{"formula": "ThNiZnGe2", "sg": "I-4m2, #119", "xc": "r2SCAN", "net spin moment [μB/atom]": 0.00}
{"formula": "Sr2BeBr6", "sg": "C2, #5", "xc": "r2SCAN+rVV10", "net spin moment [μB/atom]": 0.00}